| Formula | Space group | Functional | Remark | Net magnetic moment [μB/atom] |
|---|---|---|---|---|
| monoclinic Sr2FeTaO6 | P21/c, monoclinic | r²SCAN+U | - | 0.00 |
| HgHfF6 | R-3 | r2SCAN | - | 0.00 |
| MnTh2N2 | I4/mmm | r²SCAN+rVV10 | - | 0.00 |
| trigonal FeCr3S6 | P31m, trigonal | r2SCAN | the magnetic order is undecided | 0.40 |
| hexagonal AuScO2 | P63/mmc, hexagonal | r2SCAN | - | 0.00 |
| tetragonal CsFe2As2 | I4/mmm, tetragonal | LDA | the magnetic order is undecided | 0.25 |
| monoclinic Ti2Nb7Se | C2/m, monoclinic | r2SCAN | - | 0.08 |
| hexagonal Zr2BiAs | P63/mmc, hexagonal | r2SCAN | - | 0.00 |
| cubic RbIF6 | Fm-3m, cubic | r2SCAN | - | 0.00 |
| cubic Li2YTl | Fm-3m, cubic | r2SCAN | - | 0.00 |
| KSc2InTe4 | R-3m | HSEsol | - | 0.00 |
| rhombohedral Mn3Fe2Cl12 | R-3, rhombohedral | r²SCAN+rVV10 | - | 0.29 |
| NaAuSn | Pnma | r2SCAN | - | 0.00 |
| CrB-type NdPt | - | PBE | 4f moments left out | 0.00 |
| hexagonal Zr3Ta2Si3 | P63/mcm, hexagonal | PBE | - | 0.00 |
| hexagonal Lu3PdAl5 | P-62m, hexagonal | r2SCAN | - | 0.00 |